Computed values

With r2SCAN+rVV10, we obtain for La3OsI3 in P21/m a D_calc of 6.43 g/cm³, a decomposition energy (negative if stable) of -43 meV/atom, a crystal binding energy relative to isolated atoms of 4.90 eV/atom and a DOS(E_F) of 0.00 per eV per atom.